DFT results

| Compound | Space group | Case | Method | Remark | Result | experimental value |
|---|---|---|---|---|---|---|
| CsLiCu₂Se₃ | P4₂/mmc, tetragonal | - | DFT (r2SCAN) | - | volume 23.5 Å³/atom | - |
| TiNF | P4/nmm | - | hybrid DFT (HSE06) | - | calculated band gap 1.51 eV | - |
| MgHg2 | P4/nmm | - | DFT (r2SCAN) | - | formation energy -0.10 eV/atom | MgHg2 (I4/mmm): formation enthalpy -60.5 kJ/mol (298 K, Knudsen effusion mass spectrometry) |
| Li₂Sn₂S₃ | R3̄m, rhombohedral | - | r²SCAN+rVV10 | - | formation energy -0.85 eV/atom | - |
| Tl₂BiInS₄ | C2/m, monoclinic | - | DFT (r2SCAN) | - | electronic permittivity 10.39; lowest optical vibration 36 cm⁻¹; highest vibration at Γ, with the longitudinal shift 270 cm⁻¹; largest principal refractive index 3.30; mean Born charge of In 4.12 e | - |
| CdAl₂SiN₄ | Cmc2₁, orthorhombic | - | r²SCAN+rVV10 | - | net magnetic moment 0.00 μB/atom | - |
| Li₂BiAuO₄ | I4/mcm, tetragonal | - | hybrid DFT (HSE06) | - | formation energy -0.89 eV/atom | - |
| LiMgGa | Pnma | - | r²SCAN, from the optical spectrum | - | plasma energy of the free electrons 3.83 eV | - |
| chalcopyrite BeCN₂ | I4̄2d, tetragonal | - | r²SCAN+rVV10 | - | density 3.35 g/cm³; energy above competing phases 112 meV/atom; cohesive energy 5.83 eV/atom | - |
| Nb₂VO₄ | P1, triclinic | - | r²SCAN+U | the magnetic order is undecided | largest atomic moment 2.10 μB; magnetisation 0.04 T; lead of parallel spins over the best other order -41 meV per magnetic atom | - |
| monoclinic Gd2O3 | C2/m | (20-1) surface | DFT (r2SCAN) | - | ionization energy 6.09 eV | - |
| YTc₂ | Pnnm, orthorhombic | treated as non-magnetic | DFT (r2SCAN) | - | density 8.53 g/cm³; cohesive energy 5.69 eV/atom; states at Fermi level 0.98 per eV per atom | - |
| (311̄)-oriented Ti₄N₃ surface | C2/m, monoclinic | - | DFT (r2SCAN) | - | surface energy 1.70 J/m2 | - |
| ScB4 | P4/mbm | - | DFT (r2SCAN) | - | bulk modulus 183 GPa | - |
| Pb2MoO4 | P-4 | temperature: 300 | DFT (r2SCAN) | - | lattice thermal conductivity in its best direction at 300 K by the Boltzmann equation in r2SCAN 1.99 W/(m K); mean lattice thermal conductivity with one isotope of each element at 300 K by the Boltzmann equation in r2SCAN 1.50 W/(m K); share of the heat-carrying phonons' scattering that is by four-phonon collisions at 300 K by the Boltzmann equation in r2SCAN 6.9 %; free path beyond which half of the heat is carried at 300 K by the Boltzmann equation in r2SCAN 80.6 nm; lattice thermal conductivity along a at 300 K by the Boltzmann equation in r2SCAN 1.24 W/(m K); lattice thermal conductivity along b at 300 K by the Boltzmann equation in r2SCAN 1.24 W/(m K) | - |
| MnNi₂Al₃ | Cmmm, orthorhombic | - | DFT (r2SCAN) | the magnetic order is undecided | net magnetic moment 0.56 μB/atom | - |